DFT results

Q: What does PBEsol on r2SCAN geometries give for La on Hf's site (2.7 Å into the monoclinic HfO2(010) from the electrode's outer plane; nearest its centre are La at 0.0 Å, O at 2.2 Å and O at 2.4 Å) in a stack of monoclinic HfO2(010) between W(110) electrodes with 5.6 more O per nm² (remark: atoms' shifts narrowly missed their lab check; one small model of the interface; includes a wider rearrangement of the stack; atoms move off their sites)?
A: The defect-induced initial-state Hf 4f binding-energy shift averaged over 2 atoms 3.6 Å from the defect center is -0.11 eV, the initial-state contribution to the defect-induced O 1s binding-energy shift of an atom 3.6 Å from the defect's center is -0.17 eV and the initial-state contribution to the defect-induced Hf 4f binding-energy shift of an atom 3.7 Å from the defect's center is -0.17 eV.

Task: estimate the optB88-vdW//rev-vdW-DF2 result for the reaction CHC* → CH* + C* on Sc/Si-terminated ScSi(010) (axes c < a < b) (remark: the same calculation in rev-vdW-DF2 missed its lab check).
Answer: Ea from the adsorbed reactant 1.70 eV

Task: estimate the optB88-vdW//rev-vdW-DF2 result for adsorbed Al(C₂H₅)₃ on the Al-terminated ZrAl₃(110) slab in the D0₂₃ structure (remark: the same calculation in rev-vdW-DF2 missed its lab check on binding energies; some starts fell apart, so it may be short-lived).
Answer: adsorption free energy in the harmonic approximation at 200 °C and 10 Pa 0.13 eV, adsorption free energy in the harmonic approximation at 300 °C and 10 Pa 0.43 eV and adsorption free energy in the harmonic approximation at 400 °C and 10 Pa 0.72 eV

Q: What does PBEsol on r2SCAN geometries give for Mn migration by the vacancy mechanism in TiSi2 [Cmcm] (on Ti's site, paired with a vacancy of Ti, axes a < c < b, rich limits set by the pure elements or spontaneous vacancies, ignoring other compounds) (remark: the same calculation in r2SCAN missed its lab check; an upper bound; diffusion in real samples may be far faster)?
A: The activation energy of diffusion with equilibrium vacancies, Ti-rich is 7.46 eV and the activation energy of diffusion with equilibrium vacancies, Si-rich is 5.44 eV.

Q: What does r2SCAN with a full core hole give for an O atom (of a hydroxyl; neighbours Zn at 2.06 Å (which has 4 O), In at 2.16 Å (5 O), In at 2.30 Å (6 O); H at 1.019 Å; 1.02 Å from the defect) at interstitial H (charge +1; as a hydroxyl; nearest metals Zn at 2.3 Å, Zn at 2.4 Å, In at 2.6 Å, In at 2.8 Å and In at 2.9 Å) in amorphous In-Zn oxide (In:Zn = 1:3) (1 eV broadening, energy scale calibrated to ZnO's measured peak) (remark: such values missed their lab check; a learned potential made the glass)?
A: The onset energy of the oxygen K-edge NEXAFS spectrum at the 0.25 Mb level is 533.17 eV, the O K-edge XAS intensity-weighted average energy (IWAE, 528–548 eV) is 539.32 eV, the energy of the 1st of 2 peaks in the oxygen K-edge X-ray absorption spectrum is 536.4 eV and the O K-edge photoabsorption peak location (no. 2 of 2) is 539.5 eV.

Task: estimate the r²SCAN result for polar orthorhombic (Pca21) Hf0.5Zr0.5O2 with Sr on 3.12% of the cation sites and compensating vacancies on 1.56% of the O sites ((111) film at 0% biaxial strain, one quasi-random Zr16Hf15SrO63 cell, uniform polarization reversal with the polar and spacer layers swapping roles) (remark: the same calculation in r2SCAN+rVV10 missed its lab check; real films switch at far lower fields).
Answer: intrinsic switching field from the maximum slope of the energy path, forward 11.2 MV/cm and Ec (intrinsic, max. path slope, backward) 9.9 MV/cm

Task: estimate the DD-r2SCAN result for Ga on Si's site next to Te on Si's site in diamond cubic Si [Fd-3m] (in its lowest form at each charge).
Answer: minimum eigenvalue of the elastic dipole tensor P(q = +1), electron chemical potential at the VBM (positive for a defect that expands the host) 9.3 eV, intermediate principal value of the elastic dipole tensor (positive = expansive) for charge state +1, Fermi level at the VBM 9.9 eV and largest eigenvalue of the defect force-dipole tensor at charge +1, with the Fermi level at the valence band edge (positive when the defect expands the lattice) 9.9 eV

Q: What does HSE give for an adatom of Re on free-standing monolayer 2H-MoS2 (remark: the same atoms are lower as another defect; such sites, shapes and spins missed their lab check)?
A: The net spin magnetic moment (q = +2) is 5 μB, the d_min(Re–S) in charge state +2 is 2.38 Å, the Re height above the top atomic layer in charge state +2 is 1.43 Å, the net Bader charge of Re in the +2 charge state is 1.02 e, the net spin magnetic moment (q = +1) is 6 μB and the d_min(Re–S) in charge state +1 is 2.65 Å.